First-principles data

compound & symmetry & case & method & remark & result \\
\hline
SSeZn$_{2}$ & R$\bar{3}$m & - & DFT (LDA) & - & density of states within about 0.2 eV of the Fermi level 0.313 states/eV per atom; mean Fermi velocity 3.834 10⁵ m/s \\
CCrHfN & R3m & - & vdW-DF-cx & - & density of states within about 0.2 eV of the Fermi level 0.480 states/eV per atom; mean Fermi velocity 3.214 10⁵ m/s; spin polarisation near the Fermi level 54.30 %; largest spin moment on one atom 2.391 μB \\
cubic perovskite NbO$_{3}$Sr & - & -0.5% biaxial strain in the (001) plane & DFT-PBE & doubtful & density of states within about 0.2 eV of the Fermi level 0.249 states/eV per atom \\
La2RuAlO6 & I4/m & +1.5% biaxial strain in the (001) plane, other dimensions held & DFT-PBEsol & - & density of states within about 0.2 eV of the Fermi level 0.432 states/eV per atom; spin polarisation near the Fermi level -85.59 %; largest spin moment on one atom 0.711 μB; energy relative to the unstrained cell 6.621 meV/atom; mean in-plane stress, positive in tension 6.154 GPa \\
intermetallic Pd$_{6}$GaAl & P4/mmm & at 1.5 GPa & PW91 & - & density of states within about 0.2 eV of the Fermi level 0.794 states/eV per atom \\
tungsten molybdenum nitride WMoN$_{2}$ & Pmm2 & - & LAK & - & density of states within about 0.2 eV of the Fermi level 0.502 states/eV per atom; mean Fermi velocity 5.766 10⁵ m/s \\
NaCl-type AsZr & - & - & DFT (LDA) & - & density of states within about 0.2 eV of the Fermi level 0.482 states/eV per atom; mean Fermi velocity 7.483 10⁵ m/s \\
zirconium titanium nitride ZrTiN$_{2}$ & R$\bar{3}$m & - & DFT-r2SCAN & - & density of states within about 0.2 eV of the Fermi level 0.393 states/eV per atom; mean Fermi velocity 6.832 10⁵ m/s \\
intermetallic PdAuSn$_{2}$ & P$\bar{3}$m1 & +2% uniaxial strain along [0001], other dimensions held & DFT (LDA) & - & density of states within about 0.2 eV of the Fermi level 0.344 states/eV per atom; mean Fermi velocity 9.603 10⁵ m/s \\
NbW2C2N & No. 156 & (0001) biaxial strain, ε = +3% & DFT (LDA) & - & density of states within about 0.2 eV of the Fermi level 0.256 states/eV per atom; energy relative to the unstrained cell 46.85 meV/atom; mean in-plane stress, positive in tension 23.12 GPa \\
lutetium osmium silicide LuOs$_{2}$Si$_{2}$ & I4/mmm & on the lattice of LaOs2Si2 & revTPSS & - & density of states within about 0.2 eV of the Fermi level 0.641 states/eV per atom \\
Se$_{2}$Te$_{2}$VW & P3m1 & on the lattice of NbWSe2Te2 & optB86b-vdW & - & density of states within about 0.2 eV of the Fermi level 0.288 states/eV per atom; spin polarisation near the Fermi level -41.05 %; largest spin moment on one atom 0.796 μB \\
tantalum chromium nitride Ta$_{2}$CrN$_{3}$ & P$\bar{6}$2m & at 3 GPa & DFT-PBEsol & - & density of states within about 0.2 eV of the Fermi level 0.311 states/eV per atom; spin polarisation near the Fermi level 60.83 %; largest spin moment on one atom 1.601 μB \\
intermetallic LiMg$_{7}$ & P$\bar{6}$m2 & -0.5% biaxial strain in the (0001) plane & DFT-PBEsol & - & density of states within about 0.2 eV of the Fermi level 0.391 states/eV per atom; energy relative to the unstrained cell 0.313 meV/atom; mean in-plane stress, positive in tension -0.405 GPa \\
2H-TaS2 & P63/mmc & at 3 GPa & PBE+D3(BJ) & - & density of states within about 0.2 eV of the Fermi level 0.751 states/eV per atom \\
ruthenium niobium vanadium nitride Ru$_{2}$NbVN$_{4}$ & Cm & - & DFT-r2SCAN & - & density of states within about 0.2 eV of the Fermi level 0.481 states/eV per atom \\
Cd$_{2}$Se$_{2}$SnTe & I4/mmm & - & DFT-PBE & - & density of states within about 0.2 eV of the Fermi level 0.173 states/eV per atom \\
ZrTaGe2 & P4/mmm, no. 123 & - & DFT-r2SCAN & - & density of states within about 0.2 eV of the Fermi level 0.498 states/eV per atom; mean Fermi velocity 4.891 10⁵ m/s \\
SnPbGe2 & Pmm2 & -2.4% biaxial strain in the (100) plane, other dimensions held & DFT-PBEsol & - & density of states within about 0.2 eV of the Fermi level 0.164 states/eV per atom; energy relative to the unstrained cell 11.67 meV/atom; mean in-plane stress, positive in tension -2.753 GPa \\
monoclinic Ni$_{3}$Se$_{4}$ & - & - & BLYP & - & density of states within about 0.2 eV of the Fermi level 0.693 states/eV per atom \\
barium copper hafnium oxide BaCuHfO$_{4}$ & I4mm & - & DFT (LDA) & doubtful & density of states within about 0.2 eV of the Fermi level 0.116 states/eV per atom \\
C15 NbCo2 & Fd-3m & -1% biaxial strain in the (001) plane & DFT-PBE & - & density of states within about 0.2 eV of the Fermi level 1.623 states/eV per atom; energy relative to the unstrained cell 3.176 meV/atom; mean in-plane stress, positive in tension -3.829 GPa \\
LiLaBi2 & P4/nmm & +1.5% uniaxial strain along [110], other dimensions held & DFT-r2SCAN & doubtful & density of states within about 0.2 eV of the Fermi level 0.232 states/eV per atom; energy relative to the unstrained cell 2.258 meV/atom \\
MgCuO2 & No. 187 & (0001) biaxial strain, ε = +1% & DFT (LDA) & - & density of states within about 0.2 eV of the Fermi level 0.443 states/eV per atom; mean Fermi velocity 2.950 10⁵ m/s; energy relative to the unstrained cell 1.590 meV/atom; mean in-plane stress, positive in tension 2.434 GPa \\
molybdenum nitride Mo$_{2}$N & I4$_{1}$/amd & +2% biaxial strain in the (001) plane & WC & - & density of states within about 0.2 eV of the Fermi level 0.682 states/eV per atom \\
intermetallic ZrNi$_{2}$ & Fd$\bar{3}$m & at 6 GPa & DFT-r2SCAN & - & density of states within about 0.2 eV of the Fermi level 0.925 states/eV per atom \\
yttrium scandium phosphide YScP$_{2}$ & P4/mmm & - & DFT-PBEsol & - & density of states within about 0.2 eV of the Fermi level 0.116 states/eV per atom; shear modulus (Hill average) 62.93 GPa; Young's modulus (Hill average) 154.8 GPa; elastic constant C11 174.9 GPa; elastic constant C12 81.71 GPa; elastic constant C13 29.73 GPa \\
PbGeSi4 & P3m1 & - & rSCAN & doubtful & density of states within about 0.2 eV of the Fermi level 0.065 states/eV per atom \\
Au2CuInSn4 & P2/m & +1.5% uniaxial strain along [100] & DFT-r2SCAN & - & density of states within about 0.2 eV of the Fermi level 0.405 states/eV per atom; energy relative to the unstrained cell 0.892 meV/atom; uniaxial stress, positive in tension 0.855 GPa \\
TiPt2Se6 & P-3m1 & - & GFN1-xTB (tight binding) & - & density of states within about 0.2 eV of the Fermi level 0.813 states/eV per atom \\
intermetallic CoPt$_{2}$NiAl$_{4}$ & I4mm & - & DFT (LDA) & - & density of states within about 0.2 eV of the Fermi level 0.509 states/eV per atom; largest spin moment on one atom 0.000 μB \\
PtNiGeSi & Pm & at 7.5 GPa & PW91 & - & density of states within about 0.2 eV of the Fermi level 0.250 states/eV per atom \\